First-principles data

crystal	symmetry	system	method	remark	result
In4AlN3As2	Cm	ε_[010] = +1%, uniaxial	DFT-PBEsol	-	average DOS within approximately ±0.2 eV of the Fermi level 0.080 states/eV per atom; energy relative to the unstrained structure 0.471 meV atom⁻¹; tension-positive uniaxial stress 0.894 GPa
BaAl2ZrO6	R32	-	DFT-HSE06	-	mean atomic volume 11 Å3/atom
MnPt3	P63/mmc	cell parameters taken from MnFe3	AM05	-	average DOS within approximately ±0.2 eV of the Fermi level 1.145 states/eV per atom
Sc2Zn5Ga	Amm2	-	WC	-	average DOS within approximately ±0.2 eV of the Fermi level 0.464 states/eV per atom
Sc4FePd	P4/mmm	-	PET-OMat-S (machine-learned potential)	-	formation energy -0.3 eV per atom
CTe2	Pbcn	-0.8% biaxial strain in the (001) plane	HSE06+D3	-	a-axis length 6.575 Å; unit-cell edge length b 8.502 Å; unit-cell parameter c 8.219 Å; density 3.863 g/cm3; average nearest-neighbor distance ⟨d_NN⟩ 1.895 Å; shortest C–neighbor distance in the first coordination shell 1.895 Å
CsAlSe3	Cc	-	DFT-HSE06	-	calculated minimum vertical band gap 2.951 eV
CrBiS2	C2/m	-	DFT-HSE06	-	total magnetic moment per atom 0.0 μ_B/atom
Mo2ReS4Se2	Cm	+1.5% biaxial strain in the (001) plane, other dimensions held	r2SCAN+D3(BJ)	-	energy relative to the unstrained structure 1.452 meV atom⁻¹; average of the two in-plane principal stresses (tension taken as positive) 1.109 GPa
Sb4AlN3As2	Cm	-	DFT-HSE06	doubtful: it includes the strain energy of another functional's geometry	formation energy 0.2 eV per atom
Cs2Se5	C2/m	cell parameters taken from Cs2Te5	DFT-HSE06	-	calculated band gap 1.0 eV
AgTiTe2	Cm	-	rMS-RPBEl	doubtful: it includes the strain energy of another functional's geometry	formation energy -0.4 eV per atom
ZnHg3P8	C2/m	-	MS-PBEl	-	average DOS within approximately ±0.4 eV of the Fermi level 0.160 states/eV per atom
Nb2WVO8	Cmmm	-	DFT-HSE06	not the ground state; doubtful: the result may have an error that comes from the set-up or the analysis	largest on-site spin moment 1.585 Bohr magnetons
monoclinic CaGe2O5	-	at 12 GPa	DFT-r2SCAN	-	harmonic average of the effective mass of holes over crystal directions 2.636 m0; median energy of optical excitations 11.27 eV
La2FeAlSe6	Fm-3m	-	MACE-MPA-0 (machine-learned potential)	-	formation energy -1.0 eV per atom
VW3	Immm	-	PBEsol+DMFT	-	max. long-lived d moment (PM state) 0.079 Bohr magnetons; highest instantaneous on-site magnetic moment of the d electrons 1.785 Bohr magnetons; effective mass enhancement 1.071
Ba4Mg4AsP3O2	Amm2	(010) biaxial strain, ε = -1.5%	DFT-HSE06	-	calculated minimum vertical band gap 0.939 eV; energy relative to the unstrained structure 4.577 meV atom⁻¹; average of the two in-plane principal stresses (tension taken as positive) -2.041 GPa
Ba2Ca2Sb2Se	I4/mmm	-	LDA (VWN)	-	calculated minimum vertical band gap 0.543 eV
YMn3Ga9	C2/m	-	DFT-HSE06	doubtful: it includes the strain energy of another functional's geometry	formation energy -0.1 eV per atom
akimotoite (magnesium metasilicate)	R-3	ε_[1-100] = -1.5%, uniaxial	DFT-PBEsol	doubtful	harmonic average of the effective mass of holes over crystal directions 2.282 m0
AgCu	P21/m	-0.75% uniaxial strain along [001]	DFT-r2SCAN	-	longest Cu bond length in the first coordination shell 2.994 Å; avg. transverse strain ε_T 0.286 %
VTiMoS6	P3m1	-	DFT (LDA)	-	average DOS within approximately ±0.2 eV of the Fermi level 0.447 states/eV per atom; near-E_F spin polarization -6.42 %; largest on-site spin moment 0.140 Bohr magnetons
Li3MgRh4Zn4	Cm	-	DFT-HSE06	-	formation energy -0.4 eV per atom
PtInPb	P4/nmm	-	PET-OMat-S (machine-learned potential)	without LO-TO splitting	highest optical phonon frequency at Γ 137 cm^-1
anti-rutile dititanium nitride	-	ε_[001] = -4.5%, uniaxial	DFT-r2SCAN	-	avg. transverse strain ε_T 0.946 %
LiRhS2	R-3m	-	PET-OMat-S (machine-learned potential)	-	Hill shear modulus 27.12 GPa; VRH Young's modulus 72.11 GPa; elastic constant C11 155.4 GPa; elastic constant C12 65.77 GPa; elastic constant C13 38.60 GPa; elastic constant C33 81.92 GPa
Mg2MnPN4	Fmm2	-	DFT-r2SCAN	-	total magnetic moment per atom 0.0 μ_B/atom
La4PdO7	C2/m	-	r2SCAN0	-	calculated band gap 3.2 eV
SrCaAu2In2	P-3m1	-	DFT-PBEsol	-	formation energy -0.7 eV per atom
chalcopyrite CuBSe2	I-42d	+1% biaxial strain in the (100) plane	DFT-PBEsol	-	electron effective mass m* 0.43 m0
Sn3Zn2SeTe4	R3m	-	rMS-RPBEl	doubtful: it includes the strain energy of another functional's geometry	formation energy -0.2 eV per atom